With r2SCAN, we obtain for HfZr2Ni2Pd2As4 (No. 6) a DOS(E_F) of 0.13 per eV per atom.
Calculations on K3AcSb2O6 (No. 164) with r2SCAN yield an energy above hull (E_hull) of 0.0 meV/atom, an E_coh of 4.48 eV/atom, a mass per unit volume of 4.55 g/cm^3 and a heat of formation with spin-orbit effects included of -2.120 eV/atom.
With r2SCAN, we obtain for MgPd2Au (No. 225) a mean Bader effective charge Q_B of Mg of 1.61 e, a mean Bader effective charge Q_B of Pd of -0.55 e and a mean Bader effective charge Q_B of Au of -0.51 e.
Calculations on CoIn2 (No. 2) with r2SCAN yield a Weiss temperature θ_W of 541 K.
With HSE06, we obtain for MnNbPdSe4 (No. 8) a theoretical band gap E_g of 0.00 eV.
Calculations on YAuSnS3 (No. 63) with r2SCAN shifted to the HSE06 gap yield a theoretical offset of the absorption onset above the band gap of 0.65 eV, a direct absorption onset at α = 10 μm⁻¹ of 2.27 eV, a direct optical absorption coefficient α at λ = 589 nm of 1.7 per μm and a maximum theoretical PV efficiency for a 0.5-micrometer-thick absorber (direct absorption only) of 17.2 %.
With r2SCAN, we obtain for YV2Fe5Co5 (No. 44) a ΔH_f of -0.04 eV/atom.
With r2SCAN, we obtain for Sr3MgIn3 (C2/m) a theoretical band gap E_g of 0.00 eV.
Calculations on Li4SrCaSi2O8 (Pbcm) with HSE06 yield a theoretical band gap E_g of 6.74 eV.
With r2SCAN, we obtain for TiNbSi (P-62m) a bulk resistivity times mean free path along the axis where the product is largest of 32.7 ×10⁻¹⁶ Ω m².
With r2SCAN+U+rVV10 shifted to the HSE06 gap, we obtain for Tl2BaMoCl8 (P2/m) a theoretical offset of the absorption onset above the band gap of 0.17 eV, a direct absorption onset at α = 10 μm⁻¹ of 1.58 eV, a direct optical absorption coefficient α at λ = 589 nm of 5.8 per μm and a maximum theoretical PV efficiency for a 0.5-micrometer-thick absorber (direct absorption only) of 27.5 %.
Calculations on RbPuSe4 (P4/nbm) with HSE06 yield a theoretical band gap E_g of 1.75 eV.
With HSE06, we obtain for RbTl2TaSe4 (I-42m) a theoretical lowest direct bandgap of 2.99 eV, a theoretical band gap including spin-orbit coupling of 2.60 eV and a theoretical lowest direct bandgap including spin-orbit interaction of 2.76 eV.
Calculations on ZrVS4 (C2/m) with HSE06 yield a theoretical band gap E_g of 0.25 eV.
Calculations on La3SbS6 (No. 36) with r2SCAN+rVV10 shifted to the HSE06 gap yield a theoretical offset of the absorption onset above the band gap of 0.24 eV, a direct absorption onset at α = 10 μm⁻¹ of 2.34 eV, a direct optical absorption coefficient α at λ = 589 nm of 0.00 per μm and a maximum theoretical PV efficiency for a 0.5-micrometer-thick absorber (direct absorption only) of 16.0 %.
With r2SCAN+rVV10, we obtain for C12H6N2O2S2 (No. 14) an elastic stiffness constant C44 of 11.4 GPa, an elastic stiffness constant C55 of 17.4 GPa, an elastic stiffness constant C66 of 10.0 GPa, an elastic stiffness constant C15 of -8.1 GPa, an elastic stiffness constant C25 of 3.8 GPa and an elastic stiffness constant C35 of -19.2 GPa.
With r2SCAN, we obtain for NaCaNbO4 (No. 63) a ΔH_f of -2.88 eV/atom.
Calculations on Hf2CuAl3 (No. 194) with r2SCAN yield a lightness in the CIE L*a*b* color space of 78, a CIELAB red-green coordinate a* of -1, a CIELAB yellow-blue coordinate b* of 3 and a C*_ab of 3.
With r2SCAN, we obtain for MgHfZr2N4 (No. 10) a visible light transmittance of a 10 nm film of 75 %, a bandwidth of hyperbolic dispersion of 0.00 eV and an absorptive part ε_2 of the interband dielectric function averaged from 800 to 2500 nm of 3.5.
With HSE06, we obtain for Ti3Pt4Bi4 (No. 121) a theoretical lowest direct bandgap of 1.41 eV, a theoretical band gap including spin-orbit coupling of 0.65 eV and a theoretical lowest direct bandgap including spin-orbit interaction of 1.30 eV.
With r2SCAN+rVV10, we obtain for BiTaF8 (P21/m) a mean Bader effective charge Q_B of Bi of 2.31 e, a mean Bader effective charge Q_B of Ta of 3.29 e and a mean Bader effective charge Q_B of F of -0.70 e.
With r2SCAN+rVV10, we obtain for TlBiCdSe3 (No. 11) an average QTAIM atomic volume of Tl of 30.8 Å3, an average QTAIM atomic volume of Bi of 24.0 Å3, an average QTAIM atomic volume of Cd of 19.4 Å3 and an average QTAIM atomic volume of Se of 33.5 Å3.
Calculations on Sc3CuAu2Zn3 (No. 189) with r2SCAN yield a reflectivity for light of wavelength 450 nm of 50 %, a reflectivity for light of wavelength 550 nm of 58 %, a reflectivity for light of wavelength 633 nm of 62 % and a reflectivity for light of wavelength 650 nm of 62 %.
With HSE06, we obtain for CsTl2VCl6 (R-3) a theoretical lowest direct bandgap of 2.93 eV and a theoretical band gap including spin-orbit coupling of 2.84 eV.